First-principles data

| formula | symmetry | case | theory | relative volume change [%] |
|---|---|---|---|---|
| SnSi2CGe2 | No. 156 | at 15 GPa | r²SCAN | -12.42 |
| CsPbI2Br | No. 123 | at 1 GPa | PBEsol | -4.616 |
| SnNiPF | No. 123 | at 4 GPa | PBE | -5.806 |
| K2TaNbO6 | P4/mmm | at 10 GPa | PBE | -4.795 |
| CdSiAs2 | No. 156 | at 3 GPa | LDA | -4.352 |
| ordered W0.25Mo0.75Se1.25Te0.75 | No. 156 | at 4 GPa | rev-vdW-DF2 | -6.847 |
| Mo2Ru2CN3 | No. 156 | at 8 GPa | r²SCAN | -3.184 |
| Ga2NP | No. 156 | at 5 GPa | PBEsol | -4.042 |
| Sc2LuAlO6 | No. 187 | at 3 GPa | r²SCAN | -1.612 |
| GeBiSbTe4 | No. 119 | at 0.5 GPa | PBE | -1.241 |
| Li2AgP | No. 194 | at 3 GPa | r²SCAN | -4.731 |
| Pb3Ti2SnO9 | No. 123 | at 12 GPa | r²SCAN | -5.565 |
| ordered Si0.5Ge0.5NF | No. 65 | at 3 GPa | PBE+D3(BJ) | -3.277 |
| ordered Ge0.5Si0.5P | No. 156 | at 0.5 GPa | rVV10 | -1.673 |
| CuO | P63/mmc | at 4.5 GPa | PBE+D3(BJ) | -8.454 |
| K2Na2OI2 | No. 139 | at 1 GPa | PBEsol | -4.964 |
| Ta3W2C5 | No. 139 | at 4 GPa | PBE | -1.148 |
| TiMoN2 | R-3m | at 3 GPa | PBE | -0.961 |
| Co2IrPd2Si5 | No. 99 | at 6 GPa | PBEsol | -2.608 |
| YCuOS | No. 25 | at 10 GPa | PBEsol | -8.349 |
| tetragonal BiOCl | No. 129 | at 4 GPa | PBE+D3(BJ) | -5.567 |
| Ti2Mo2CN | No. 119 | at 6 GPa | r²SCAN | -3.137 |
| SiWO5 | No. 107 | at 3 GPa | PBE | -1.912 |
| hexagonal Na3Sb | No. 194 | at 6 GPa | r²SCAN | -17.22 |